DFT results

ωB97M-V/SMD//B3LYP-D4 run on transition state in the aqueous cleavage of the Si-C bond of Si(OSiH3)2(OH)-CH3 (a cluster model of a low-k organosilicate) by H3PO4, 3 further explicit waters, etchant at 1 mol/L, direct path with no adduct; at this point: Si-O forms, Si-C breaks and 3 H transfers finished: Wiberg bond index of the Si–C bond to the leaving group = 0.46, intrinsic atomic orbital partial charge on the central silicon atom = 1.82 e, IAO charge on the leaving C = -0.87 e, Wiberg bond index of the forming Si–O bond = 0.48